{"compound": "a-HfO2 dosed with 10.0 HCl per nm², starting from the bare surface", "system": "recoil ejection of HCl from the surface, 0 K, 1.19 nm² cell, one trajectory, 0.4014 eV kick of HCl as one unit along the outward surface normal, not covalently bound, Cl 1.31 Å beneath the topmost atom", "method": "r2SCAN molecular dynamics", "remark": "may be off, as the trajectory didn't conserve energy well; a learned potential made the glass", "force pulling the HCl fragment back toward the surface at 355.3 fs [eV/Å]": 0.05, "force pulling the HCl fragment back toward the surface at 434.8 fs [eV/Å]": 0.05}